Simulation summary

triclinic Ta2ScYO8 (space group P1) was studied in DFT-r2SCAN (remark: doubtful: it includes the strain energy of another functional's geometry), where its ΔH_mix relative to YTaO4 (P21) and ScTaO4 (P21) equals 8.400 meV per atom.